First-principles data

r2SCAN+rVV10 shifted to the HSE06 gap run on rhombohedral K3Ce3PaS8 (space group R-3m) finished: long-wavelength refractive index = 2.12, electronic part of the relative permittivity (ε_el) = 4.51, refractive index at a wavelength of 589 nm = 2.37, optical anisotropy Δn in the long-wavelength limit = 0.191, birefringence at 589 nm = 0.455, direct absorption onset at α = 1 μm⁻¹ = 1.83 eV
r2SCAN+U shifted to the HSE06 gap run on monoclinic K5NaCe2(SO4)6 (space group C2/m) finished: long-wavelength refractive index = 1.56, electronic part of the relative permittivity (ε_el) = 2.42, refractive index at a wavelength of 589 nm = 1.57, optical anisotropy Δn in the long-wavelength limit = 0.020, birefringence at 589 nm = 0.021, Abbe number (ν_d) = 94